DFT results

Calculations on a film of cubic barium fluoride (111) on tetragonal copper aluminum disulfide (110), lattice match 2 with r2SCAN+rVV10 yield a work of separation (WoS) of 0.897 J/m2, a shortest distance across the interface of 1.73 Å and an interface dipole potential step ΔV of -1.99 eV.
With r2SCAN+rVV10, we obtain for Sc₅Ti₆B₁₀C₆ in P3̄m1 a formation energy of -0.93 eV atom⁻¹.
In the lab, TiC (Fm-3m) shows a formation enthalpy of -184.1 kJ/mol (298.15 K, oxygen bomb calorimetry). With r²SCAN, we obtain for cubic titanium carbide a formation energy of -0.98 eV atom⁻¹.
With a dielectric-dependent hybrid + SOC, we obtain for the junction between lead titanate and NaTa₀.₂₅Sb₀.₇₅O₃ on a (001) NaNbO₃ substrate a valence band lineup (PbTiO₃ measured from NaTa₀.₂₅Sb₀.₇₅O₃) of 1.98 eV, a calculated Eg(PbTiO₃) of 2.35 eV and a calculated Eg(NaTa₀.₂₅Sb₀.₇₅O₃) of 4.48 eV.
With r2SCAN+rVV10 with HSE06 band edges, we obtain for Pnnm RuP2(001) on Fm-3m HfO2(111) a valence band lineup (RuP₂ measured from HfO₂) of 3.13 eV and a conduction band lineup (RuP₂ measured from HfO₂) of -1.26 eV.
With r2SCAN with HSE06 band edges, we obtain for the interface between yttrium arsenide and germanium(111) (remark: this method failed a lab check: a barrier's change between two nitrides or other such compounds on Si or Ge) a Schottky barrier Φn of 0.0257 eV and a Schottky barrier Φp of 0.627 eV.
Calculations on Fm-3m TiC(100) on Fm-3m Rb2O(100) with r2SCAN+rVV10 (remark: this method failed a lab check: work of separation) yield a work of separation (WoS) of 0.515 J/m2.
With r²SCAN, we obtain for amorphous Al0.8Nd0.2O1.5 on GaN (remark: a learned potential made the glass) an insulator density of 3.79 g/cm3 and an ion-clamped dielectric constant of the insulator of 2.90.
With r2SCAN with HSE06 band edges, we obtain for the interface between antimony and zinc sulfide (001) (remark: this method failed a lab check: a barrier's change between two contacts on one III–V crystal; this method failed a lab check: a barrier's change between two nitrides or other such compounds on Si or Ge) a Schottky barrier Φn of 1.74 eV and a Schottky barrier Φp of 1.62 eV.
Calculations on R-3c AlF3(10-14) on I4/mmm Na2HgO2(110) with r2SCAN+rVV10 with HSE06 band edges yield a valence band lineup (AlF₃ measured from Na₂HgO₂) of -4.49 eV and a conduction band lineup (AlF₃ measured from Na₂HgO₂) of 3.47 eV.
Calculations on a film of cubic potassium magnesium fluoride (100) on tetragonal strontium molybdate (001) with r2SCAN+rVV10 yield a work of separation (WoS) of 0.929 J/m2, a shortest distance across the interface of 2.16 Å and an interface dipole potential step ΔV of 0.490 eV.
With r2SCAN+rVV10, we obtain for a film of face-centered cubic silver(110) on cubic barium zirconate (100), lattice match 2 a shortest distance across the interface of 2.37 Å and an interface dipole potential step ΔV of 1.25 eV.